Compound, Method, Remark, Static dielectric constant
non-crystalline Y-Si-Al-O (cation ratio Y:Si:Al = 57:29:14), r2SCAN, a learned potential made the glass, 12.255
non-crystalline Sr-doped SiO2 (10 cation % Sr), r2SCAN, a learned potential made the glass, 4.687
non-crystalline Si-P-O (cation ratio Si:P = 72:28), r2SCAN, a learned potential made the glass, 4.172
amorphous Hf54Si36Al10 oxide, r2SCAN, a learned potential made the glass, 10.947
non-crystalline Hf-Zr-La-Si-O (cation ratio Hf:Zr:La:Si = 56:30:9:5), r2SCAN, a learned potential made the glass, 19.282
non-crystalline Si31.9Zr3.5O51.6N12.9, r2SCAN, a learned potential made the glass, 5.749
non-crystalline Zr-doped Ta2O5 (5 cation % Zr), r2SCAN, a learned potential made the glass, 20.171
"non-crystalline tin-germanium-arsenic-tellurium (5 at.% Sn, 26 at.% Ge, 19 at.% As and 50 at.% Te)", r2SCAN, a learned potential made the glass, 27.365
amorphous Al33Si31Hf24Mg12 oxide, r2SCAN, a learned potential made the glass, 9.478
amorphous In63Ge28Sn9 oxide, r2SCAN, a learned potential made the glass, 14.106
"non-crystalline indium-tin-selenium (19 at.% In, 11 at.% Sn and 70 at.% Se)", r2SCAN, a learned potential made the glass, 16.577
non-crystalline La-Zr-Hf-O (cation ratio La:Zr:Hf = 42:39:19), r2SCAN, a learned potential made the glass, 23.779